Compound; Symmetry; System; Theory; Remark; Result
Mg4Pd2Sn5; P2/m; -; DFT (r2SCAN); -; near-Fermi-level density of states (DOS, window half-width ≈ 0.4 eV) 0.360 states/eV per atom
Sr3Cu4Al2; #12; Y-for-Sr substitution (15-fold site), sublattice concentration 1/9; HSE12; -; near-Fermi-level density of states (DOS, window half-width ≈ 0.4 eV) 0.359 states/eV per atom
ScHf2Ga9; #123; neutral Ga antisite on the Sc site, cell size N_atoms = 48; DFT (PBEsol); -; near-Fermi-level density of states (DOS, window half-width ≈ 0.4 eV) 0.358 states/eV per atom
SrCuNiP2; #119; Zn-for-Ni substitution, sublattice concentration 1/5; DFT (r2SCAN); -; near-Fermi-level density of states (DOS, window half-width ≈ 0.4 eV) 0.278 states/eV per atom
MgZr3Ru2; P4/mmm; -; DFT (r2SCAN); -; near-Fermi-level density of states (DOS, window half-width ≈ 0.4 eV) 0.488 states/eV per atom
beta-Ti3Au; Pm-3n; Zr substituting for Au, 1 in 8; DFT (PBEsol); -; near-Fermi-level density of states (DOS, window half-width ≈ 0.4 eV) 1.197 states/eV per atom
ordered Hf0.25Zr0.75N; #187; neutral Hf antisite on the Zr site (site 2 of 2), cell size N_atoms = 32; DFT (r2SCAN); -; near-Fermi-level density of states (DOS, window half-width ≈ 0.4 eV) 0.251 states/eV per atom
Y4IrTe3; #65; La-for-Y substitution (next to 2 Ir and 4 Te), sublattice concentration 1/16; hybrid DFT (HSE06); -; near-Fermi-level density of states (DOS, window half-width ≈ 0.4 eV) 0.455 states/eV per atom
Ag12AlSn3; #123; Au-for-Ag substitution (site 1 of 5), 8.33% Au substitution; HISS+SOC; doubtful; near-Fermi-level density of states (DOS, window half-width ≈ 0.4 eV) 0.226 states/eV per atom
rutile iridium(IV) oxide; -; Cu-for-Ir substitution, sublattice concentration 1/16; DFT (LDA); -; "near-Fermi-level density of states (DOS, window half-width ≈ 0.4 eV) 0.548 states/eV per atom; net spin magnetization integrated over the cell 0.001 Bohr magnetons; highest spin magnetic moment among all atomic sites 0.001 Bohr magnetons"
La6Pd13Zn4; #229; Co-for-Pd substitution (6-fold site), sublattice concentration 1/26; DFT (r2SCAN); -; near-Fermi-level density of states (DOS, window half-width ≈ 0.4 eV) 0.387 states/eV per atom
copper germanium sulphide; #44; Na-for-Cu substitution, 10% Na substitution; DFT (r2SCAN); -; near-Fermi-level density of states (DOS, window half-width ≈ 0.4 eV) 0.113 states/eV per atom
TaIrRhZn; I-4m2; Ga substituting for Zn, 20% Ga; DFT (PBEsol); -; near-Fermi-level density of states (DOS, window half-width ≈ 0.4 eV) 0.312 states/eV per atom
Au2AgIn2Sn; #115; -; hybrid DFT (HSE06); -; near-Fermi-level density of states (DOS, window half-width ≈ 0.4 eV) 0.313 states/eV per atom
SrPdSb; #109; Na-for-Sr substitution, sublattice concentration 1/10; vdW-DF-cx; -; near-Fermi-level density of states (DOS, window half-width ≈ 0.4 eV) 0.471 states/eV per atom
Sc6NbO12; #148; -; TM; -; near-Fermi-level density of states (DOS, window half-width ≈ 0.4 eV) 0.598 states/eV per atom